Compound	Space group	System	Method	Calculated band gap [eV]	observed
Mo3C2	Pnma	-	LDA	0.00	Mo3C2 (phase not stated): band gap = 0 eV (metallic, no gap)
ordered Zr0.125Hf0.875Si	Pmmm	P = 4 GPa	r2SCAN	0.00	-